DFT results

Rh [Fm3̄m, cubic], cleavage through a sheet of Ni on Rh sites in the (111) plane, 4.0 Ni per nm² or 1 per 4 primitive cells of the plane, neutral cell, cut between atomic planes 2.19 Å apart; r2SCAN+rVV10 on r2SCAN geometries (remark: the same calculation in r2SCAN missed its lab check; r2SCAN probably overstates the clean faces' magnetism); change in relaxed ideal work of fracture per Ni atom (energy at the new surface minus that in the bulk, negative if embrittling): -0.18 eV; relative change in relaxed W_sep vs. the pure crystal: -2.2 %